Calculated properties

When the first transition state in the aqueous cleavage of the Si-O bond of Si(CH3)(OH)2-OSi(OH)3 (a cluster model of a low-k organosilicate) by F⁻ with NH4⁺ (3 further explicit waters, etchant at 1 mol/L, its parts already together, associative path; at this point: Si-F forms) is calculated with ωB97M-V/SMD//B3LYP-D4, the Wiberg index of the scissile Si–O bond to the leaving group is 0.64, the intrinsic atomic orbital partial charge on the central silicon atom is 1.81 e, the leaving-oxygen IAO charge is -1.03 e and the Wiberg bond order of the Si–F bond being formed is 0.23.

We ran r2SCAN + harmonic transition-state theory on interstitial P diffusion in PtAl$_2$ [Fm$\bar{3}$m, cubic] (at rest P takes a site of Pt and pushes that atom out, under 1 bar of P2, as if the solution stayed dilute and no compound formed) (remark: not checked against measurements; the lowest interstitial has a host atom off its site, which may take a high barrier to reach; in the undisturbed crystal it would dissolve less, bind to vacancies much more strongly and perhaps move faster; reaching this path from the most stable site may cost more; beyond the dilute limit, so only a formal value) and found that its log₁₀ of the permeability Φ (atoms m⁻¹ s⁻¹) at 100 °C is -0.2, its log₁₀ of the permeability Φ (atoms m⁻¹ s⁻¹) at 400 °C is 8.0 and its log₁₀ of the permeability Φ (atoms m⁻¹ s⁻¹) at 800 °C is 11.9.

We ran PBEsol on HSE06 geometries on K$_\text{Ga}$ in monoclinic Ga$_2$O$_3$ (charge -1, spin 1/2, on the Ga site with 6 O at a mean 2.00 Å, about C1 symmetry, nucleus: Ga with 4 O at 1.83 to 1.85 Å, 2.91 Å from the atom with the most spin) (remark: this charge is never the stable one) and found that its ⁶⁹Ga quadrupolar coupling constant C$_Q$ is 13.8 MHz and its local spin population from Voronoi analysis is -0.002 electrons.

We ran r2SCAN+rVV10 on Be-Si co-doped h-BN-like GaN (4.17% Be, 4.17% Si of cation sites), constrained to be planar (stress-free, one quasi-random Ga44Be2Si2N48 cell) and found that its volume per cation site is 21.80 Å^3 and its c/a ratio is 1.443.

We ran harmonic transition-state theory on rev-vdW-DF2 on the reaction (MeCp)* + O* → cyclo[C(CH$_2$)CHCHCHCH]* + OH* on Rh(100) (remark: this method missed its lab check on barriers) and found that its log10(k$_f$/s⁻¹) at 200 °C, per site at unit coverages is 5.2, its log10(k$_f$/s⁻¹) at 300 °C, per site at unit coverages is 6.4, its log10(k$_f$/s⁻¹) at 400 °C, per site at unit coverages is 7.2 and its log10 of the backward rate constant in site⁻¹ s⁻¹ at 300 °C and unit coverages is 4.1.

We ran r2SCAN on a Ga atom (neighbours O at 1.80, 1.82, 1.85 and 1.93 Å; nearest metal In at 3.00 Å; 3.06 Å from the defect) at interstitial H (charge +1; as a hydroxyl; nearest metals In at 2.5 Å, Ga at 2.5 Å, Ga at 2.7 Å, Ga at 3.1 Å and Ga at 3.1 Å) in amorphous ternary oxide containing indium and gallium in a mole ratio of 1 to 1 (remark: not checked against measurements; a learned potential made the glass; includes a lasting rearrangement of the glass; without the cell's charged background, about 0.2 eV higher per unit of positive charge; with the core hole its sign may differ) and found that its Ga 1s binding energy shift without final-state effects, relative to the Ga average in the defect-free film is 0.59 eV and its ΔE$_B$(Ga 1s, initial state) with respect to the same site in the defect-free cell is 0.31 eV.

When the metathesis reaction MoO$_2$(C$_2$H$_5$)Br + Zn(C$_2$H$_5$)$_2$ → MoO$_2$(C$_2$H$_5$)$_2$ + Zn(C$_2$H$_5$)Br in the gas phase is calculated with ωB97X-D3(BJ), the d(Mo–C) of the new bond in the first product is 2.10 Å, the Mayer bond order of the new Mo-C bond in the first product is 0.99, the Hirshfeld charge of Mo in the first product is 0.87 e, the r(Zn–Br) for the bond formed in the second product is 2.24 Å, the Mayer bond order of the second product's new zinc–bromine bond is 1.04 and the Hirshfeld atomic charge of Zn in the second reaction product is 0.48 e.

We ran RPBE on Mo(Au) Σ3 (112)/[1$\bar{1}$0] symmetric tilt grain boundary, bcc Mo host with Au at the boundary (one solute atom per 0.73 nm²) (remark: the same calculation in r2SCAN missed its lab check) and found that its ΔE$_{seg}$ for the most stable segregation site, bulk Mo substitutional reference (negative = attractive) is -0.50 eV.

We ran optB88-vdW//rev-vdW-DF2 on the reaction Al(N(CH3)2)(Cp)* → Al(N(CH3)2)* + (Cp)* on Al-terminated D023-ZrAl3(110) (remark: the same calculation in rev-vdW-DF2 missed its lab check) and found that its intrinsic activation energy of the surface step, from the adsorbed reactant is 0.55 eV.

When an O atom (bonded to 2 Ga and 1 Zn; 3.35 Å from the defect) at an O vacancy (charge +2; the missing O was bonded to 1 In, 2 Ga and 1 Zn; nearest metals In at 2.2 Å, Ga at 2.3 Å, Ga at 2.3 Å, Zn at 2.4 Å and Ga at 3.2 Å) in a-InGaZnO (In:Ga:Zn = 1:2:1) is calculated with r2SCAN (remark: such values missed their lab check; a learned potential made the glass; includes a lasting rearrangement of the glass), the electric quadrupole coupling constant C_Q of the O-17 nucleus is 4.81 MHz and the quadrupolar asymmetry is 0.48.

When the removal of one surface atom as GeCl(g) on H-terminated Ge(111) (one H per top Ge atom) with 7.2 H per nm² replaced by Cl (1.25 nm² cell) is calculated with RPBE//r2SCAN+rVV10 (remark: not checked against measurements; an upper bound), the lowest-energy removal cost among the sites examined, any ligands taken off the surface is 2.72 eV.

When the reaction H2O(g) → O(surface) + H2(g) on Si$_{0.5}$Ge$_{0.5}$(100) with the buckled-dimer p(2×2) reconstruction, originally bare, with an adsorbed O density of 19.6 atoms nm⁻² (1.23 nm² cell) is calculated with r2SCAN+rVV10 (remark: this method missed its lab check on metals; a rebuilt layer, which a real surface needn't reach; one random arrangement of the alloy), the average ΔE of reaction over the coverage range from zero to the present coverage is -1.62 eV.

When La/Mo co-substituted Pca2₁ Hf$_{0.5}$Zr$_{0.5}$O$_2$ (La on 12.5% of cation sites, Mo on 6.25% of cation sites) (stress-free, one quasi-random Hf13Zr13La4Mo2O64 cell) is calculated with HSE06 (remark: not checked against measurements; the polar phase is strongly distorted), the theoretical energy band gap (counting any defect levels) is 3.43 eV.

When a bilayer of GaSe-type Ga2SSe (Se-Ga-Ga-S from the bottom) on GaSe with its upper layer shifted 1/6 of the cell's long diagonal from AbbA AbbA stacking (sites lettered from the bottom, anions in capitals, strained to a common lattice, AbbA BccB is at 1/3) is calculated with r2SCAN+rVV10 (remark: not checked against measurements), the ΔE$_{stack}$ w.r.t. AbbA BccB is 39.16 meV per unit cell, the vdW gap d$_{vdW}$ (atomic plane to atomic plane) is 3.680 Å and the dipole potential step (upper vacuum relative to lower vacuum) is -224.8 mV.

We ran RPBE + harmonic transition-state theory on rescaled rev-vdW-DF2 geometries and vibrations on F out-diffusion at the Cu(100) surface (the most weakly bound atom of an adsorbed layer of 5.1 F atoms/nm² (3 per cell), with the others left on the surface, from its most stable site 2.15 to 4.3 Å deep to that on the surface) (remark: not checked against measurements; metastable, as a structure with another adatom moved lies lower; a lower route may have been missed; a lower minimum on the inner side makes the barrier from there higher; the saddle leads to a state with another adatom moved) and found that its log₁₀(k/s⁻¹) at 200 °C is 10.2, its log₁₀(k/s⁻¹) at 300 °C is 10.6 and its log₁₀(k/s⁻¹) at 400 °C is 10.9.

When Nb on Si's site in 4H-SiC [P63mc] (4H polytype, charge -1, spin 1, on the quasi-cubic site of Si, about C3v symmetry, nucleus: Si with 4 C at 1.88 to 1.90 Å, 4.52 Å from the atom with the most spin, mean of 3 alike) is calculated with DD-PBE0 on HSE06 geometries, the local spin population from Voronoi analysis is 0.002 electrons.

When the silylation Pt(acac)2 + SiHCl$_3$ → Pt(SiCl$_3$)(acac) + acacH in the gas phase (Hacac: acetylacetone (enol), acac: acetylacetonate) is calculated with ωB97M-V//ωB97X-D3(BJ) (remark: not checked against measurements), the relative enthalpy ΔH of the singlet TS in step 2 of 2 at 298 K (separated reactants as zero) is 41.4 kJ/mol.

When an O atom (bonded to 2 Si at 1.62 to 1.64 Å with an angle of 149°; 2.0 Å from the defect's centre; at the Si/SiO2 interface at the channel's lower face) at a Si dangling bond (backed by two Si and one O) with added F (charge 0; 0.1 Å into the amorphous SiO2 from the Si/SiO2 interface at the channel's lower face) in a stack of HfO$_2$/SiO$_2$ on a (001)-oriented silicon substrate is calculated with HSE06 ΔSCF (remark: atoms' shifts narrowly missed their lab check; one small model of the interface), the O 1s XPS chemical shift from the mean line inside the amorphous SiO$_2$ on the top face of the channel in the defect-free stack is -1.03 eV.

When crystalline silicon (Fd-3m) with 7.7×10²⁰ cm⁻³ of zinc impurities occupying 1.56% of the lattice sites (periodic array of neutral dopants, at the undoped r2SCAN lattice, no spin-orbit coupling) is calculated with HSE06 on r2SCAN geometries (remark: not checked against measurements; a negative gap means that bands overlap; its carriers are neither clearly free nor bound), the theoretical minimum filled-to-empty band gap E$_{gap}$ of the doped material across the Brillouin-zone sampling points is -0.453 eV.

When Ni$_\text{La}$ in A-La$_2$O$_3$ (net spin 4 μB at charge +1 and 3 μB at charge 0) is calculated with r2SCAN (remark: the same atoms are lower as another defect; such values missed their lab check), the ħω_eff, charge state q = +1, along the +1/0 configuration coordinate is 22 meV, the Franck–Condon shift d$_{FC}$ in charge state 0, from the geometry of charge state +1 is 0.65 eV, the Huang–Rhys factor S for relaxation in charge state 0 from the geometry of charge state +1 is 17, the ħω_eff, charge state q = 0, along the +1/0 configuration coordinate is 28 meV and the 0 K emission peak width (FWHM) for capture of a CBM electron by the +1 charge state is 0.42 eV.

We ran r2SCAN on an In atom (bonded to 4 O; 3.87 Å from the defect) at an O vacancy with one H 2.4 Å away (charge -1; as H on metal; the missing O was bonded to 2 In and 2 Zn; the metals nearest to the vacant site are In at 1.8 Å, Zn at 2.2 Å, In at 2.4 Å, Zn at 2.4 Å and Zn at 3.5 Å) in amorphous In-Zn oxide (In:Zn = 1:2) (remark: such values missed their lab check, which had only other elements; a learned potential made the glass; it may ionize in a larger cell; metals trap two of the electrons, and in HSE06 such forms are almost never as stable as charge +1) and found that its QCC C_Q for In-115 is 238 MHz and its quadrupolar asymmetry is 0.22.

We ran r2SCAN on an O atom (bonded to 3 In; to 2 In and 1 Ga without the defect; 2.89 Å from the defect) at interstitial H (charge -1; as a hydroxyl; nearest metals In at 2.5 Å, In at 2.5 Å, Zn at 2.9 Å, In at 2.9 Å and Zn at 3.0 Å) in a-InGaZnO (In:Ga:Zn = 2:1:3) (remark: not checked against measurements; a learned potential made the glass; metals trap two of the electrons, and in HSE06 such forms are almost never as stable as charge +1; includes a lasting rearrangement of the glass; without the cell's charged background, about 0.2 eV higher per unit of positive charge; with the core hole its sign may differ) and found that its O 1s binding energy shift without final-state effects, relative to the O average in the defect-free film is -0.78 eV and its ΔE$_B$(O 1s, initial state) with respect to the same site in the defect-free cell is -0.87 eV.

When a Hf atom (bonded to 3 N and C, and to 2 O of the surface) of intact adsorbed HfCp(NMe2)3 on hydroxylated wurtzite ZnO(0001) surface with 5.6 OH per nm² in bridge sites (coverage 0.92 per nm²) is calculated with r2SCAN ΔSCF on r2SCAN+rVV10 geometries (remark: its lab check passed, but had no case like this; the slab has an unscreened polarization field; partly dissociated, with a bond stretched by over 18%; the slab's own field lowers the top's lines by roughly 0.2 eV against the substrate's; its calibration, in a metal, may not carry over; a bond of the surface opens; less sure for a transition metal in a compound), the Hf 4f7/2 binding energy (referenced to the vacuum level of the adsorbate-free surface, calibrated to one measured line) is 18.19 eV.

When a Ga atom (bonded to 4 O; 3.76 Å from the defect) at interstitial H (charge -1; as H on metal; nearest metals Ga at 1.8 Å, In at 1.9 Å, Ga at 3.1 Å, Ga at 3.3 Å and Ga at 3.3 Å) in a-InGaZnO (In:Ga:Zn = 1:3:2) is calculated with r2SCAN (remark: such values missed their lab check; a learned potential made the glass; usually not the lowest form at this charge; includes a lasting rearrangement of the glass), the C_Q(⁷¹Ga) is -16.5 MHz and the quadrupolar asymmetry is 0.63.